Q: What does r2SCAN give for the (100) face of strontium copper oxide Sr₂Cu₂O₅ (space group Pbam, #55) (terminated by half a plane of O, with SrO beneath)?
A: The isotropic surface stress f (tensile positive) is 0.2 N/m.

Task: estimate the r2SCAN result for the (0001) face of scandium vanadium oxide Sc₆VO₁₂ (space group R3̄, #148) (terminated by 3 O, with 3 O and 3 Sc beneath).
Answer: isotropic surface stress f (tensile positive) 2.8 N/m

Task: estimate the r2SCAN result for the (101̄2) face of europium silver phosphide EuAgP (space group P6₃/mmc, #194) (AgP-terminated, with 2 Eu beneath).
Answer: isotropic surface stress f (tensile positive) 0.5 N/m

Task: estimate the r2SCAN+rVV10 result for the (010) face of barium tin phosphide Ba₃SnP₃ (space group P2₁/c, #14) (Sn-terminated, with P beneath).
Answer: isotropic surface stress f (tensile positive) 0.8 N/m

Q: What does r2SCAN give for the (010) surface of Ag2FeSiS4 (space group Pc) (ending in S over AgFeS)?
A: The isotropic surface stress f (tensile positive) is 0.3 N/m.

Task: estimate the r2SCAN result for the (100) face of pyrochlore bismuth ruthenium oxide (terminated by half a plane of Bi₂Ru₂, with O beneath).
Answer: isotropic surface stress f (tensile positive) -2.4 N/m

Task: estimate the r2SCAN result for the (100) face of TiNbFe₄ intermetallic (space group F4̄3m, #216) (terminated by half a plane of Ti, with 2 Fe beneath).
Answer: isotropic surface stress f (tensile positive) 1.5 N/m

Task: estimate the r2SCAN+U result for the (001) face of barium iron indium oxide BaFe₄InO₇ (space group P2₁, #4) (Fe-terminated, with O beneath).
Answer: isotropic surface stress f (tensile positive) 0.3 N/m

Task: estimate the r2SCAN+rVV10 result for the (101) surface of In3GaSb4 (space group I-42m) (ending in half a plane of In over Sb).
Answer: isotropic surface stress f (tensile positive) 1.7 N/m

Q: What does r2SCAN give for the (100) face of niobium ruthenium boride Nb₂RuB₂ (space group P4/mnc, #128) (Nb-terminated, with Nb and 2 B beneath)?
A: The isotropic surface stress f (tensile positive) is 5.8 N/m.

Q: What does r2SCAN+U give for the (001) face of Cs₂NiN₄O₁₂ (space group P1̄, #2) (O-terminated, with O and CsN beneath)?
A: The isotropic surface stress f (tensile positive) is 0.0 N/m.

Q: What does r2SCAN give for the (101) face of ordered Ba₀.₂₅Sr₀.₇₅TiO₃ (space group P4/mmm, #123) (terminated by half a plane of BaO, with TiO₂ beneath)?
A: The isotropic surface stress f (tensile positive) is 1.3 N/m.

Task: estimate the r2SCAN result for the (0001) face of thallium palladium selenide TlPd₂Se₃ (space group P3̄m1, #164) (Tl-terminated, with 3 Se beneath).
Answer: isotropic surface stress f (tensile positive) 0.3 N/m

Q: What does r2SCAN give for the (001) surface of Ta2C (space group Pnma) (ending in half a plane of Ta over C, C and 4 Ta)?
A: The isotropic surface stress f (tensile positive) is 2.5 N/m.

Task: estimate the r2SCAN result for the (101̄1) face of Sc₄Ni₂IrCu intermetallic (space group R3̄m, #166) (terminated by half a plane of Cu, with Sc beneath).
Answer: isotropic surface stress f (tensile positive) 1.4 N/m

Q: What does r2SCAN give for the (100) face of EuSn₃ intermetallic (space group Pm3̄m, #221) (terminated by half a plane of EuSn, with 2 Sn beneath)?
A: The isotropic surface stress f (tensile positive) is 0.5 N/m.

Q: What does r2SCAN give for the (011) face of Ca₂MgPt₂ intermetallic (space group Immm, #71) (terminated by half a plane of Mg, with Pt beneath)?
A: The isotropic surface stress f (tensile positive) is 0.8 N/m.

Q: What does r2SCAN give for the (001) face of berthierite (FeSb₂S₄) (S-terminated, with S and Fe beneath)?
A: The isotropic surface stress f (tensile positive) is 0.3 N/m.

Q: What does r2SCAN give for the (201̄) face of FeCr₂S₄ (iron thiochromite) (space group C2/m, #12) (S-terminated, with Cr beneath)?
A: The isotropic surface stress f (tensile positive) is 0.6 N/m.

Q: What does r2SCAN give for the (110) face of ytterbium magnesium silicide Yb₂MgSi₂ (space group P4/mbm, #127) (terminated by half a plane of Mg, with Yb beneath)?
A: The isotropic surface stress f (tensile positive) is 0.6 N/m.

Task: estimate the r2SCAN result for the (11-20) surface of Pd7P3 (space group R-3) (ending in 2 Pd over P).
Answer: isotropic surface stress f (tensile positive) 1.7 N/m

Task: estimate the r2SCAN result for the (20-1) surface of Sr2PtSn2 (space group C2/m) (ending in Sr over Sr and Sn).
Answer: isotropic surface stress f (tensile positive) 0.6 N/m

Task: estimate the r2SCAN+rVV10 result for the (20-1) surface of La6Ir2Te3Se (space group C2/m) (ending in half a plane of Te over Te and 3 La).
Answer: isotropic surface stress f (tensile positive) 0.1 N/m

Q: What does r2SCAN give for the (111) surface of CoAl6 (space group Cmcm) (ending in Al over Al, Al and Al)?
A: The isotropic surface stress f (tensile positive) is 2.8 N/m.

Q: What does r2SCAN give for the (110) face of Ta₄WMn intermetallic (space group P4/mmm, #123) (Ta₄WMn-terminated, with Ta₄WMn beneath)?
A: The isotropic surface stress f (tensile positive) is 3.7 N/m.

Task: estimate the r2SCAN result for the (100) face of strontium holmium sulfide SrHo₂S₄ (space group Pnma, #62) (Sr-terminated, with S beneath) (remark: 4f levels left out).
Answer: isotropic surface stress f (tensile positive) -0.3 N/m

Task: estimate the r2SCAN result for the (111) face of LaMgZn₂ intermetallic (space group Fm3̄m, #225) (terminated by half a plane of Mg, with Zn beneath).
Answer: isotropic surface stress f (tensile positive) 0.5 N/m

Q: What does r2SCAN+rVV10 give for the (001) face of C₁₂H₈Ca₂O₆ (space group P2₁/c, #14) (terminated by H₂O (out of C₂H₂O), with CaC₂H, C, 2 C (out of C₂H₂O) and CO₂ beneath)?
A: The isotropic surface stress f (tensile positive) is 0.2 N/m.

Task: estimate the r2SCAN result for the (101̄1) face of yttrium nickel aluminum germanide YNiAl₄Ge₂ (space group R3̄m, #166) (terminated by half a plane of Y, with Al beneath).
Answer: isotropic surface stress f (tensile positive) 0.6 N/m

Task: estimate the r2SCAN result for the (001) face of TmCd₃ intermetallic (space group Cmcm, #63) (TmCd₃-terminated, with TmCd₃ beneath).
Answer: isotropic surface stress f (tensile positive) 2.0 N/m

Task: estimate the r2SCAN result for the (101) face of BaSrSn intermetallic (space group Pnma, #62) (BaSn-terminated, with Ba beneath).
Answer: isotropic surface stress f (tensile positive) 0.1 N/m

Task: estimate the r2SCAN+rVV10 result for the (102) face of ordered Sn₀.₂₅Ge₀.₇₅Te (space group Pmmm, #47) (SnGe₃Te₄-terminated, with SnGe₃Te₄ beneath).
Answer: isotropic surface stress f (tensile positive) -0.4 N/m